{"compound": "enargite-type Cu3PS4", "method": "DFT (r2SCAN)", "electron DOS mass [mₑ]": 1.92, "hole DOS mass [mₑ]": 1.38, "smallest vertical gap to the next band up among states near the conduction band edge [eV]": 0.00, "electron effective mass in the lightest direction [mₑ]": 0.44, "electron effective mass in the heaviest direction [mₑ]": 3.83, "magnitude of the exchange splitting of the conduction band edge [eV]": 0.00}
{"compound": "GaO3Sc", "space_group": "C2/m", "method": "r2SCAN, without spin-orbit coupling, at 300 K", "electron DOS mass [mₑ]": 0.48, "hole DOS mass [mₑ]": 5.62}
{"compound": "NaS3Tl", "space_group": "Cmc21", "method": "r2SCAN+rVV10, without spin-orbit coupling, at 300 K", "electron DOS mass [mₑ]": 1.65, "hole DOS mass [mₑ]": 2.33}
{"compound": "dolomite-type B2MgO6Sn", "method": "DFT (r2SCAN)", "electron DOS mass [mₑ]": 0.76, "hole DOS mass [mₑ]": 12.57, "smallest vertical gap to the next band up among states near the conduction band edge [eV]": 2.71, "electron effective mass in the lightest direction [mₑ]": 0.59, "electron effective mass in the heaviest direction [mₑ]": 1.42, "magnitude of the exchange splitting of the conduction band edge [eV]": 0.00}
{"compound": "Ag2AlBS4", "space_group": "I-4", "method": "r2SCAN+rVV10, without spin-orbit coupling, at 300 K", "electron DOS mass [mₑ]": 0.30, "hole DOS mass [mₑ]": 2.68}
{"compound": "NaP2S6Sc", "space_group": "Fdd2", "method": "a calculation of effective masses (r2SCAN on HSE06's structure, without spin-orbit coupling)", "electron DOS mass [mₑ]": 7.23, "hole DOS mass [mₑ]": 9.36, "direction-averaged hole mass [mₑ]": 3.70, "smallest vertical gap to the next band up among states near the conduction band edge [eV]": 0.00, "electron effective mass in the lightest direction [mₑ]": 2.87, "electron effective mass in the heaviest direction [mₑ]": 11.91}
{"compound": "ZrVO4", "space_group": "P2/c", "method": "r2SCAN+rVV10", "electron DOS mass [mₑ]": 1.83, "hole DOS mass [mₑ]": 2.42, "smallest vertical gap to the next band up among states near the conduction band edge [eV]": 0.41, "electron effective mass in the lightest direction [mₑ]": 2.27, "electron effective mass in the heaviest direction [mₑ]": 3.50, "magnitude of the exchange splitting of the conduction band edge [eV]": 0.82}
{"compound": "YCu3Cr4O12", "space_group": "Im-3", "method": "r2SCAN+rVV10", "electron DOS mass [mₑ]": 2.67, "hole DOS mass [mₑ]": 4.92, "smallest vertical gap to the next band up among states near the conduction band edge [eV]": 0.00, "electron effective mass in the lightest direction [mₑ]": 1.42, "electron effective mass in the heaviest direction [mₑ]": 1.42, "magnitude of the exchange splitting of the conduction band edge [eV]": 0.00}
{"compound": "Ca2O4Pb", "space_group": "Pbam", "method": "r2SCAN+rVV10", "electron DOS mass [mₑ]": 0.40, "hole DOS mass [mₑ]": 2.59, "smallest vertical gap to the next band up among states near the conduction band edge [eV]": 1.15, "electron effective mass in the lightest direction [mₑ]": 0.35, "electron effective mass in the heaviest direction [mₑ]": 0.45, "magnitude of the exchange splitting of the conduction band edge [eV]": 0.00}
{"compound": "wurtzite-stannite Cu2S4SiZn", "method": "DFT (r2SCAN)", "electron DOS mass [mₑ]": 0.27, "hole DOS mass [mₑ]": 1.38, "smallest vertical gap to the next band up among states near the conduction band edge [eV]": 0.35, "electron effective mass in the lightest direction [mₑ]": 0.21, "electron effective mass in the heaviest direction [mₑ]": 0.36, "magnitude of the exchange splitting of the conduction band edge [eV]": 0.00}
{"compound": "MgSe4Zn3", "space_group": "P-43m", "method": "DFT (r2SCAN)", "electron DOS mass [mₑ]": 0.15, "hole DOS mass [mₑ]": 2.40, "smallest vertical gap to the next band up among states near the conduction band edge [eV]": 1.26, "electron effective mass in the lightest direction [mₑ]": 0.16, "electron effective mass in the heaviest direction [mₑ]": 0.16, "magnitude of the exchange splitting of the conduction band edge [eV]": 0.00}
{"compound": "HgS5Zn4", "space_group": "R3m", "method": "r2SCAN+rVV10, without spin-orbit coupling, at 300 K", "electron DOS mass [mₑ]": 0.19, "hole DOS mass [mₑ]": 2.68}
{"compound": "GaLiMo2O8", "space_group": "P-1", "method": "r2SCAN+rVV10", "electron DOS mass [mₑ]": 7.53, "hole DOS mass [mₑ]": 10.60, "smallest vertical gap to the next band up among states near the conduction band edge [eV]": 0.20, "electron effective mass in the lightest direction [mₑ]": 2.77, "electron effective mass in the heaviest direction [mₑ]": 18.23, "magnitude of the exchange splitting of the conduction band edge [eV]": 0.00}
{"compound": "CaCrO3", "space_group": "Pnma", "method": "r2SCAN+U+rVV10, without spin-orbit coupling, at 300 K", "electron DOS mass [mₑ]": 10.07, "hole DOS mass [mₑ]": 11.36}
{"compound": "CdGa2Se2", "space_group": "R-3m", "method": "DFT (r2SCAN)", "electron DOS mass [mₑ]": 0.34, "hole DOS mass [mₑ]": 2.14, "⟨mh*⟩ (r²SCAN) [mₑ]": 0.61, "smallest vertical gap to the next band up among states near the conduction band edge [eV]": 0.19, "electron effective mass in the lightest direction [mₑ]": 0.19, "electron effective mass in the heaviest direction [mₑ]": 0.21}
{"compound": "O5SrV2", "space_group": "Pmmn", "method": "r2SCAN+rVV10", "electron DOS mass [mₑ]": 6.30, "hole DOS mass [mₑ]": 15.22, "smallest vertical gap to the next band up among states near the conduction band edge [eV]": 0.00, "electron effective mass in the lightest direction [mₑ]": 1.20, "magnitude of the exchange splitting of the conduction band edge [eV]": 0.00, "energy separation to the next conduction band at the CBM [eV]": 0.23}
{"compound": "Cu3P7Sn", "space_group": "P21/m", "method": "r2SCAN, without spin-orbit coupling, at 300 K", "electron DOS mass [mₑ]": 0.45, "hole DOS mass [mₑ]": 1.01}
{"compound": "BeCd3S4", "space_group": "I-42m", "method": "DFT (r2SCAN)", "electron DOS mass [mₑ]": 0.21, "hole DOS mass [mₑ]": 1.64, "smallest vertical gap to the next band up among states near the conduction band edge [eV]": 1.56, "electron effective mass in the lightest direction [mₑ]": 0.21, "electron effective mass in the heaviest direction [mₑ]": 0.23, "magnitude of the exchange splitting of the conduction band edge [eV]": 0.00}
{"compound": "AlGaRaSe4", "space_group": "P4/nbm", "method": "r2SCAN+rVV10, without spin-orbit coupling, at 300 K", "electron DOS mass [mₑ]": 0.35, "hole DOS mass [mₑ]": 2.25}
{"compound": "As2CaO6", "space_group": "P-31m", "method": "r2SCAN+rVV10", "electron DOS mass [mₑ]": 0.48, "hole DOS mass [mₑ]": 17.35, "smallest vertical gap to the next band up among states near the conduction band edge [eV]": 1.61, "electron effective mass in the lightest direction [mₑ]": 0.43, "electron effective mass in the heaviest direction [mₑ]": 0.66, "magnitude of the exchange splitting of the conduction band edge [eV]": 0.00}
{"compound": "perovskite CrO3Tl", "method": "r2SCAN+U+rVV10, without spin-orbit coupling, at 300 K", "electron DOS mass [mₑ]": 0.37, "hole DOS mass [mₑ]": 3.18}
{"compound": "cubic BaO3Sn", "space_group": "Pm-3m", "method": "r2SCAN+rVV10", "electron DOS mass [mₑ]": 0.20, "hole DOS mass [mₑ]": 6.35, "smallest vertical gap to the next band up among states near the conduction band edge [eV]": 3.76, "electron effective mass in the lightest direction [mₑ]": 0.21, "electron effective mass in the heaviest direction [mₑ]": 0.21, "magnitude of the exchange splitting of the conduction band edge [eV]": 0.00, "lab value": "BaO3Sn (cubic perovskite, Pm-3m): electron mass = 0.36 m_e (film, 7.6e+20 carriers per cm³, degenerate n-type, raised by nonparabolicity)"}
{"compound": "AsOYZn", "space_group": "P4/nmm", "method": "r2SCAN, without spin-orbit coupling, at 300 K", "electron DOS mass [mₑ]": 1.63, "hole DOS mass [mₑ]": 2.82}
{"compound": "GeTe4Ti", "space_group": "Cmc21", "method": "DFT (r2SCAN)", "electron DOS mass [mₑ]": 0.92, "hole DOS mass [mₑ]": 0.77, "⟨mh*⟩ (r²SCAN) [mₑ]": 0.62, "smallest vertical gap to the next band up among states near the conduction band edge [eV]": 0.00, "electron effective mass in the lightest direction [mₑ]": 0.37, "electron effective mass in the heaviest direction [mₑ]": 0.70}